Simulation summary

| compound | space group | functional | result |
|---|---|---|---|
| Pu2MgKCl8 | P2/m, monoclinic | r2SCAN+rVV10 | magnetic moment at the Pu site 5.10 μ_B |
| Rh4CoY5 | P4/mmm, tetragonal | DFT (r2SCAN) | magnetic moment at the Co site 1.48 μ_B |
| NpCoSrO5 | C2/c, monoclinic | r2SCAN+U | magnetic moment at the Co site 2.45 μ_B; magnetic moment at the Np site 1.06 μ_B |
| TiMnAl2 | Cmcm | DFT (r2SCAN) | magnetic moment at the Ti site -0.57 μ_B; magnetic moment at the Mn site 3.19 μ_B |
| Rh2AgF11 | I4/mcm, tetragonal | DFT (r2SCAN) | magnetic moment at the Ag site 0.17 μ_B; magnetic moment at the Rh site 0.92 μ_B |
| CrMnPt14 | P4/mmm | DFT (r2SCAN) | magnetic moment at the Cr site -3.05 μ_B; magnetic moment at the Mn site 4.04 μ_B |
| Mn6OF11 | Cm | r2SCAN+U | magnetic moment at the O site -0.04 μ_B |
| Fe5Mn5Si2C2 | Cmcm, orthorhombic | DFT (r2SCAN) | magnetic moment at the Si site -0.11 μ_B; magnetic moment at the C site -0.22 μ_B |
| WV2CsO8 | P-3m1, trigonal | r2SCAN+U | magnetic moment at the V site 0.20 μ_B; magnetic moment at the W site 0.32 μ_B |
| V2TlCl6 | C2/m, monoclinic | r2SCAN+U+rVV10 | magnetic moment at the V site 2.16 μ_B |
| KMnF6 | P-1 | r2SCAN+U | magnetic moment at the Mn site 1.89 μ_B |
| full-Heusler MnRh2Sb | Fm-3m, cubic | DFT (r2SCAN) | magnetic moment at the Rh site 0.64 μ_B; magnetic moment at the Mn site 4.08 μ_B; magnetic moment at the Sb site 0.05 μ_B |
| GdAgCs2Br6 | Fm-3m, cubic | r2SCAN+rVV10 | magnetic moment at the Gd site 6.96 μ_B |
| CrFeCoO4 | Imma, orthorhombic | r2SCAN+U | magnetic moment at the Co site 2.54 μ_B; magnetic moment at the Fe site -3.73 μ_B; magnetic moment at the Cr site 2.38 μ_B |
| CuCaF6 | R-3m, rhombohedral | DFT (r2SCAN) | magnetic moment at the Cu site 0.67 μ_B; magnetic moment at the F site 0.05 μ_B |
| MoPbCsF6 | Imma, orthorhombic | r2SCAN+U | magnetic moment at the Mo site 1.72 μ_B |
| TiCrCeO6 | P4_2nm, tetragonal | r2SCAN+U | magnetic moment at the Ce site 0.06 μ_B; magnetic moment at the Cr site 1.78 μ_B; magnetic moment at the Ti site 0.05 μ_B |
| PaNiSr2O6 | C2/m, monoclinic | r2SCAN+U | magnetic moment at the Ni site 1.03 μ_B |
| CuNi | P4/nmm, tetragonal | DFT (r2SCAN) | magnetic moment at the Ni site 0.69 μ_B |
| RuCr2V3 | P4/mmm, tetragonal | DFT (r2SCAN) | magnetic moment at the Cr site 1.49 μ_B; magnetic moment at the Ru site 0.30 μ_B |
| Cr4MnAl | P4/mmm | DFT (r2SCAN) | magnetic moment at the Mn site 3.65 μ_B; magnetic moment at the Al site -0.08 μ_B |
| IrRuYbGe2 | I-4m2, tetragonal | DFT (r2SCAN) | magnetic moment at the Yb site 0.25 μ_B |
| Sn4Au2Co | C2/m, monoclinic | DFT (r2SCAN) | magnetic moment at the Co site 0.83 μ_B |
| Pd14MnHf | P4/mmm, tetragonal | DFT (r2SCAN) | magnetic moment at the Hf site -0.04 μ_B; magnetic moment at the Mn site 4.20 μ_B |